Calculated properties

Ir4ZnAl3 (Pmmm, No. 47) by DFT (r2SCAN) → DOS at EF with SOC 0.14 per eV per atom, binding energy per atom relative to free atoms (SOC included) 5.58 eV atom⁻¹
TlCd3Cl7 (C2/m, No. 12) by DFT (r2SCAN) → r2SCAN band gap before spin-orbit correction 3.21 eV